Computed values

With optB88-vdW, we obtain for a neutral Ba interstitial in BaPtGa (P213) (24-atom cell, from the pure elements) (remark: doubtful: it includes the strain energy of another functional's geometry) a defect formation energy of 2.1 eV.
Calculations on a neutral W-on-Al antisite (next to 6 Al and 6 V) in V3WAl2C2 (P3m1) (32-atom cell, from the pure elements) with r2SCAN yield a defect formation energy of 1.5 eV.
Calculations on neutral Mo on the Ta site (next to 4 Mo and 4 Ta) in MoTa3 (Fm-3m) (Ta-rich limit, 32-atom supercell) with MS0 yield a defect formation energy of 0.1 eV.
With HSE06, we obtain for a neutral missing Co atom (next to 5 Ge and 8 Ni) in Ni6Co2SiGe3 (Pm) (24-atom simulation cell, with respect to the elemental phases) (remark: doubtful: it includes the strain energy of another functional's geometry) a defect formation energy of -0.2 eV.